DFT results

BiNd₂O₂ in I4/mmm / PBEsol / magnetic moment per atom 1.23 μB/atom